Simulation summary

tetragonal Pt₅HgP(113) slab (No. 123); DFT (r2SCAN) (remark: perhaps lowered by a distortion); surface energy σ 1.4 J/m2
tetragonal BaSrZn(001) slab (No. 129); r²SCAN+rVV10; surface energy σ 0.3 J/m2
monoclinic Ca₂TaMoO₆(101̄) slab (No. 11); r²SCAN+U; surface energy σ 1.4 J/m2
triclinic Na₁₃Cd₂(112̄) slab (No. 2); r²SCAN+rVV10; surface energy σ 0.3 J/m2
tetragonal NiGeTeO₆(100) slab (No. 102); r²SCAN+U; surface energy σ 1.3 J/m2
orthorhombic Ni₃O(OH)₄(100) slab (No. 62); DFT (r2SCAN); surface energy σ 0.3 J/m2
cubic La₄Te₃(310) slab (No. 220); DFT (r2SCAN); surface energy σ 0.7 J/m2
tetragonal Th₂Ge(112) slab (No. 140); DFT (r2SCAN); surface energy σ 1.3 J/m2
PbAlIO6 (P312), (0001) surface; r²SCAN+rVV10; surface energy σ 0.6 J/m2
tetragonal CuIn₂Se₄(123) slab (No. 82); r²SCAN+rVV10; surface energy σ 0.5 J/m2
Sc5CO5 (C2/m), (101) surface; DFT (r2SCAN); surface energy σ 1.2 J/m2
Pd5B (P21/c), (12-1) surface; DFT (r2SCAN); surface energy σ 1.7 J/m2
orthorhombic Cu₂HgSiTe₂Se₂(001) slab (No. 42); r²SCAN+rVV10; surface energy σ 0.5 J/m2
cubic Ti₃Mn(100) slab (No. 225); DFT (r2SCAN); surface energy σ 1.9 J/m2
TaVB3 (Cmcm), (010) surface; DFT (r2SCAN); surface energy σ 3.6 J/m2
monoclinic TiW₄(201) slab (No. 12); DFT (r2SCAN); surface energy σ 3.5 J/m2